First-principles data

With DFT-PBEsol, we obtain for Sc3SbIn2F14 (space group Imm2, No. 44) (under an applied pressure of 5 GPa) a direction-averaged hole mass m_h (harmonic mean) of 1.763 m_e.
Calculations on FePb2C6N6 (space group P-3, No. 147) with r2SCAN+rVV10 (remark: doubtful) yield a direction-averaged hole mass m_h (harmonic mean) of 1.834 m_e.
With DFT-PBEsol, we obtain for Pb3Y2MoO9 (space group P-3m1) (remark: doubtful) a direction-averaged hole mass m_h (harmonic mean) of 1.810 m_e.
With LMBJ, we obtain for CaN6 (space group Fddd) (-3.6% biaxial strain in the (100) plane) (remark: doubtful) a direction-averaged hole mass m_h (harmonic mean) of 3.506 m_e.
Calculations on C6H12N2PdS4 (space group P-1) with r2SCAN+rVV10 yield a direction-averaged hole mass m_h (harmonic mean) of 2.404 m_e.
With optB88-vdW, we obtain for Zn4SeTe2S (space group Cm, No. 8) (uniaxially strained by +1.6% along [001]) a direction-averaged hole mass m_h (harmonic mean) of 0.257 m_e, an E_strain of 1.269 meV/atom and a uniaxial stress σ (positive in tension) of 1.012 GPa.
With r2SCAN+D3(BJ), we obtain for PNO2F6 (space group C2/m, No. 12) (under an applied pressure of 2 GPa) (remark: doubtful) a direction-averaged hole mass m_h (harmonic mean) of 7.186 m_e.
With r2SCAN+rVV10, we obtain for CI3F (space group Pnma, No. 62) (under an applied pressure of 3 GPa) (remark: doubtful) a direction-averaged hole mass m_h (harmonic mean) of 0.845 m_e.
With r2SCAN+D3(BJ), we obtain for C14H24Si2 (space group C2/m) (remark: doubtful) a direction-averaged hole mass m_h (harmonic mean) of 2.812 m_e.
Calculations on Sr2Ca2Sb2Se (space group I4/mmm, No. 139) (same cell size and shape as Ba2Ca2Sb2Se) with DFT-PBEsol yield a direction-averaged hole mass m_h (harmonic mean) of 0.312 m_e.
Calculations on C8H8OSe2 (space group P-1, No. 2) with r2SCAN+rVV10 yield a direction-averaged hole mass m_h (harmonic mean) of 2.167 m_e.
Calculations on Li2HAsS4 (space group P1) with DFT (LDA) yield a direction-averaged hole mass m_h (harmonic mean) of 1.468 m_e.